Simulation summary

TaMo2Si6 [C2/m], (001) surface, 9.0 Å film by DFT (LDA) -> work function 4.37 eV
monoclinic HfTa₂Te₆ [C2/m, #12], two-dimensional structure, 2 ML by DFT (LDA) -> work function 4.92 eV